| Formula | Symmetry | Functional | Remark | Highest zone-center phonon [cm⁻¹] |
|---|---|---|---|---|
| trigonal Ga6P2NSb3 | P3m1 | SevenNet-0 (machine-learned potential) | without LO-TO splitting | 469 |